First-principles data

At the r2SCAN level, β-NaBH₄ [P4₂/nmc] shows an EFG Vzz (Na) of -0.41 ×10²¹ V/m², an electric field gradient asymmetry η at the sodium nucleus of 0.00, a Na quadrupolar coupling magnitude of 1.03 MHz, a maximum sodium nuclear quadrupole resonance (NQR) frequency of 0.514 MHz, an EFG Vzz (B) of 0.006 ×10²¹ V/m² and an electric field gradient asymmetry η at the boron nucleus of 0.00.